First-principles data

Crystal & Symmetry & Case & Method & Calculated band gap [eV] \\
\hline
Ti3MoCu2 & P4/mmm & (101) surface, 11.8 Å film & HSE & 0.0 \\
AgPbAsS3 & P21/c & (001) surface, 3.6 Å film & HISS+SOC & 2.6 \\
Fe$_{4}$Pd$_{4}$Ni & I4/mmm, #139 & (100) surface plane, 8.0 Å thick film & HSEsol & 0.0 \\
Ga2Al10As3P5Sb4 & Cm & - & GGA-PBEsol & 0.0 \\